{"formula": "TaVB4", "sg": "P6/mmm", "xc": "r2SCAN+rVV10", "formation energy from the elements [eV atom⁻¹]": -0.74}
{"formula": "Fe3NiSi", "sg": "P213", "xc": "r2SCAN, from the Fermi surface", "⟨ħω_p⟩ [eV]": 2.76}
{"formula": "Sc2RuIn", "sg": "P4/mmm", "xc": "GGA-PBEsol", "bulk modulus [GPa]": 103}
{"formula": "Sn11ReO24", "sg": "Pmmm", "xc": "r²SCAN", "formation energy from the elements [eV atom⁻¹]": -1.83}
{"formula": "MgGaAlO4", "sg": "P4122", "case": "Al_Ga", "xc": "the study of a defect (r2SCAN, against HSE06's band edges, with one trapped carrier's self-interaction removed)", "formation energy of the defect with the Fermi level at mid-gap, under growth conditions that favour it [eV]": 0.06}
{"formula": "WRh7", "sg": "Cmmm", "xc": "r²SCAN", "average surface energy γ_avg of the Wulff particle [J/m²]": 2.53, "flatness of the equilibrium crystal shape": 1.01, "elongation of the equilibrium crystal habit": 1.11, "equilibrium morphology sphericity": 0.95, "energy of formation of a 5 nm nanocrystal [eV atom⁻¹]": 0.112}
{"formula": "HfTiN2", "sg": "C2/m", "xc": "r²SCAN", "average surface energy γ_avg of the Wulff particle [J/m²]": 1.608, "relative area of the most exposed facet family in the Wulff construction [%]": 64, "flatness of the equilibrium crystal shape": 1.03, "elongation of the equilibrium crystal habit": 1.02, "equilibrium morphology sphericity": 0.82, "energy of formation of a 5 nm nanocrystal [eV atom⁻¹]": -1.740}
{"formula": "HfTi3", "sg": "P6/mmm", "case": "(21-30) face", "xc": "r2SCAN+rVV10", "surface energy γ [J/m²]": 2.55}
{"formula": "Cu2CdGeSe2S2", "sg": "C2", "xc": "HSE06 with spin-orbit coupling where it matters, at 300 K", "hole density-of-states effective mass (HSE06) [m_e]": 0.79}
{"formula": "Mn6Zn2CN", "sg": "P4/mmm", "xc": "r²SCAN", "remark": "the magnetic order is undecided", "maximum local moment m_max [Bohr magnetons]": 3.29, "saturation magnetic polarisation J_s [T]": 0.54, "spin polarization ratio at the Fermi energy (absolute value) [%]": 16, "lowest energy among non-FM spin configurations, referenced to FM [meV per magnetic atom]": -18}
{"formula": "RhSbSe", "sg": "P213", "xc": "r²SCAN", "formation energy from the elements [eV atom⁻¹]": -0.64}
{"formula": "Ge2TeSe", "sg": "Pmc21", "xc": "r2SCAN+D4", "ρ_calc [g/cm^3]": 5.53, "E_compound − E_competing phases [meV/atom]": 49}
{"formula": "Sc5Sb4Se", "sg": "Immm", "case": "(105) face", "xc": "r²SCAN", "work function Φ [eV]": 3.94}
{"formula": "SmRhO3", "sg": "Pnma", "case": "neutral O vacancy", "xc": "r²SCAN", "remark": "4f moments left out", "net moment change per monovacancy (ΔM_vac) [Bohr magnetons]": 0.00}
{"formula": "Li10SiP2S12", "sg": "P42mc", "xc": "HSE", "formation energy from the elements [eV atom⁻¹]": -1.10}
{"formula": "Pt3In2", "sg": "P63/mmc", "xc": "r²SCAN", "elongation of the equilibrium crystal habit": 1, "flatness of the equilibrium crystal shape": 1.16, "relative area of the most exposed facet family in the Wulff construction [%]": 36, "average surface energy γ_avg of the Wulff particle [J/m²]": 1.251, "energy of formation of a 5 nm nanocrystal [eV atom⁻¹]": -0.398, "equilibrium morphology sphericity": 0.95}